We ran DFT-r2SCAN on tetragonal AgAlZn2 (I-4m2) and found that its density is 7.141 g/cm³, its average nearest-neighbor distance ⟨dNN⟩ is 2.785 Å, its a-axis length is 3.938 Å, its c-axis length is 7.964 Å and its average distance from the Ag site to its 12 nearest neighbors is 2.795 Å.

We ran DFT-r2SCAN on orthorhombic Br2ClCs3 (Cmcm) and found that its density is 3.517 g/cm³, its average nearest-neighbor distance ⟨dNN⟩ is 3.574 Å, its a-axis length is 14.93 Å, its lattice constant b is 8.586 Å, its c-axis length is 8.752 Å and its average bond length from Cl to its 6 closest atoms is 3.551 Å.

We ran DFT-r2SCAN on hexagonal AuBaMg (P-6m2) and found that its density is 6.301 g/cm³, its average nearest-neighbor distance ⟨dNN⟩ is 3.052 Å, its a-axis length is 4.767 Å, its c-axis length is 4.801 Å and its average distance from the Au site to its 3 nearest neighbors is 2.752 Å.

When monoclinic ordered In0.4Ga0.6As0.8P0.2 (Cm) is calculated with DFT-r2SCAN, the density is 5.244 g/cm³, the average nearest-neighbor distance ⟨dNN⟩ is 2.464 Å, the a-axis length is 21.30 Å, the lattice constant b is 4.087 Å, the c-axis length is 5.816 Å and the conventional unit cell angle β is 105.7 degrees.